Computed values

MgO (Fm-3m), vanadium (V, which isn't a vacancy) on Mg's site, with the pure elements as reservoirs; HSE (remark: a hybrid suits this metal reservoir poorly; not checked against measurements); defect formation energy at mid-gap: 0.24 eV; most stable charge state with the Fermi level at midgap: 1 e; E_form at the VBM (q = +3): -5.27 eV; E_form at the VBM (q = +2): -4.82 eV; E_form at the VBM (q = +1): -3.03 eV; E_form at the VBM (q = 0): 0.66 eV
4H-SiC (P63mc), interstitial Ni, with the pure elements as reservoirs; rev-vdW-DF2 with HSE06 band edges (remark: a lower state may be missing; not checked against measurements); defect formation energy at mid-gap: 3.74 eV; most stable charge state with the Fermi level at midgap: 0.00 e
ordered In0.125Al0.875N (Cm), B dopant on an Al site, at the 4b lattice site of an ordered alloy, with 4 nitrogen neighbours averaging 1.89 Å from the site, atoms exchanged with the pure elemental phases; HSE (remark: not checked against measurements); defect formation energy at mid-gap: 2.49 eV; most stable charge state with the Fermi level at midgap: 0.00 e; E_form at the VBM (q = +1): 1.66 eV; E_form at the VBM (q = 0): 2.49 eV
rhombohedral Sb2Te3 (R-3m), interstitial Cr, with the pure elements as reservoirs; rev-vdW-DF2 with HSE06 band edges (remark: an unsure finite-size correction; a lower state may be missing; not checked against measurements); defect formation energy at mid-gap: 1.16 eV; most stable charge state with the Fermi level at midgap: 1 e
YAG (Y3Al5O12) (Ia-3d), P on Y's site, with the pure elements as reservoirs; r2SCAN with HSE06 band edges (remark: not checked against measurements); defect formation energy at mid-gap: 8.63 eV; most stable charge state with the Fermi level at midgap: 0.00 e
molybdite (MoO3), K interstitial, each chemical potential set to the energy per atom of the pure element; r2SCAN+rVV10 with HSE06 band edges (remark: a lower state may be missing; not converged with the cell's size; not checked against measurements); defect formation energy at mid-gap: -1.31 eV; most stable charge state with the Fermi level at midgap: 1 e
InAs, Si interstitial, each chemical potential set to the energy per atom of the pure element; HSE (remark: a lower state may be missing; not checked against measurements); defect formation energy at mid-gap: 2.24 eV; most stable charge state with the Fermi level at midgap: 2 e; E_form at the VBM (q = +2): 1.82 eV
Si, K interstitial, each chemical potential set to the energy per atom of the pure element; r2SCAN with HSE06 band edges (remark: a lower state may be missing; not checked against measurements); defect formation energy at mid-gap: 4.34 eV; most stable charge state with the Fermi level at midgap: 1 e
2H-WS2 (P63/mmc), Zn on W's site, with the pure elements as reservoirs; rev-vdW-DF2 with HSE06 band edges (remark: a lower state may be missing; not checked against measurements); defect formation energy at mid-gap: 4.58 eV; most stable charge state with the Fermi level at midgap: -1 e
GeAsSe (Pnna), F dopant on a Se site, each chemical potential set to the energy per atom of the pure element; r2SCAN+rVV10 with HSE06 band edges (remark: not checked against measurements); defect formation energy at mid-gap: -1.40 eV; most stable charge state with the Fermi level at midgap: 1 e
polar orthorhombic ZrO2, vanadium dopant on a Zr site, each chemical potential set to the energy per atom of the pure element; r2SCAN with HSE06 band edges (remark: not checked against measurements); defect formation energy at mid-gap: 4.16 eV; most stable charge state with the Fermi level at midgap: 0.00 e
ordered Hf0.5Zr0.5O2 (P-1), Ta interstitial, ordered structure, atoms exchanged with the bulk elements; HSE (remark: a lower state may be missing; a hybrid suits this metal reservoir poorly; not checked against measurements); defect formation energy at mid-gap: 1.83 eV; most stable charge state with the Fermi level at midgap: 4 e; E_form at the VBM (q = +4): -9.06 eV; E_form at the VBM (q = +3): -6.04 eV; E_form at the VBM (q = +2): -2.67 eV; E_form at the VBM (q = +1): 1.39 eV
2H-MoSe2 (P63/mmc), interstitial Si, with the pure elements as reservoirs; HSE (remark: a lower state may be missing; not checked against measurements); defect formation energy at mid-gap: 2.84 eV; most stable charge state with the Fermi level at midgap: 0.00 e; E_form at the VBM (q = +2): 2.16 eV; E_form at the VBM (q = 0): 2.84 eV; E_form at the VBM (q = -2): 5.33 eV
anatase (TiO2), Zr dopant on a Ti site, each chemical potential set to the energy per atom of the pure element; HSE (remark: a hybrid suits this metal reservoir poorly; not checked against measurements); defect formation energy at mid-gap: -0.78 eV; most stable charge state with the Fermi level at midgap: 0.00 e; E_form at the VBM (q = 0): -0.78 eV
sinoite (Si2ON2), F interstitial, each chemical potential set to the energy per atom of the pure element; rev-vdW-DF2 with HSE06 band edges (remark: a lower state may be missing; not checked against measurements); defect formation energy at mid-gap: -2.10 eV; most stable charge state with the Fermi level at midgap: -1 e
2H-MoS2 (P6_3/mmc), Bi dopant on a S site, each chemical potential set to the energy per atom of the pure element; HSE (remark: not checked against measurements); defect formation energy at mid-gap: 2.25 eV; most stable charge state with the Fermi level at midgap: -1 e; E_form at the VBM (q = 0): 2.76 eV; E_form at the VBM (q = -1): 2.97 eV